Calculated properties

hybrid DFT (HSE06) run on c-silicon, Fe in an interstitial position neighboring a Ga substitutional, charge +1, spin 2, about Cs symmetry, nucleus: Si with 4 Si at 2.35 to 2.36 Å, 4.8 Å from the atom with the most spin, mean of 2 alike finished: net unpaired spin inside the atomic Voronoi polyhedron = 0.031 electrons, s-orbital spin population in the atom's PAW sphere = 0.002 electrons, p-projected spin magnetization within the atom's PAW sphere = 0.014 electrons, d-orbital spin population in the atom's PAW sphere = 0.001 electrons
DD-PBE0 on HSE06 geometries run on hafnium orthosilicate (space group I41/amd, tetragonal), H in an interstitial position neighboring a missing O atom, charge 0, spin 1/2, about Cs symmetry, nucleus: Hf with 7 O at 2.10 to 2.31 Å and 1 H at 2.33 Å, 3.66 Å from the atom with the most spin (remark: this charge is never the stable one) finished: net unpaired spin inside the atomic Voronoi polyhedron = 0.188 electrons
r2SCAN on HSE06 geometries run on α-quartz SiO2 (space group P3221), C on Si's site next to interstitial O, charge +1, spin 1/2, about C1 symmetry, nucleus: Si with 4 O at 1.61 to 1.62 Å, 2.97 Å from the atom with the most spin finished: net unpaired spin inside the atomic Voronoi polyhedron = 0.000 electrons
PBEsol on HSE06 geometries run on zinc blende Si0.5Ge0.5 (space group F-43m, cubic), missing Si atom, an ordered alloy, charge +1, spin 1/2, about C3v symmetry, nucleus: Si with 4 Ge at 2.40 to 2.41 Å, 9.82 Å from the atom with the most spin, mean of 3 alike (remark: sensitive to the k-mesh) finished: net unpaired spin inside the atomic Voronoi polyhedron = 0.006 electrons
PBEsol on HSE06 geometries run on monoclinic hafnium dioxide (space group P21/c, monoclinic), W-on-Hf substitution, charge -1, spin 3/2, about C1 symmetry, nucleus: Hf with 7 O at 2.02 to 2.26 Å, 3.35 Å from the atom with the most spin finished: net unpaired spin inside the atomic Voronoi polyhedron = 0.025 electrons
r2SCAN on HSE06 geometries run on β-silicon nitride, missing N atom neighboring an Al-on-Si substitution, charge +1, spin 1/2, on the N site with 3 Si at a mean 1.73 Å, about Cs symmetry, nucleus: Si with 4 N at 1.72 to 1.76 Å, 2.97 Å from the atom with the most spin, mean of 2 alike (remark: this charge is never the stable one) finished: net unpaired spin inside the atomic Voronoi polyhedron = 0.003 electrons
PBEsol on HSE06 geometries run on zinc blende gallium(III) arsenide, antisite Ga on the As sublattice, charge +1, spin 3/2, about Td symmetry, nucleus: Ga with 4 Ga at 2.56 to 2.59 Å, part of the defect and with the most spin (remark: the ground state is unsure) finished: net unpaired spin inside the atomic Voronoi polyhedron = 0.611 electrons
PBEsol on HSE06 geometries run on 4H-silicon carbide, missing C atom neighboring a Mg-on-Si substitution, 4H polytype, charge +1, spin 1/2, on the hexagonal site of Si and the quasi-cubic site of C, about C1 symmetry, nucleus: Si with 4 C at 1.86 to 1.89 Å, 1.86 Å from the atom with the most spin finished: net unpaired spin inside the atomic Voronoi polyhedron = 0.005 electrons
r2SCAN on HSE06 geometries run on α-Al2O3 (space group R-3c), C on Al's site, charge +3, spin 1, about C1 symmetry, nucleus: Al with 6 O at 1.83 to 1.99 Å, 1.85 Å from the atom with the most spin finished: net unpaired spin inside the atomic Voronoi polyhedron = -0.008 electrons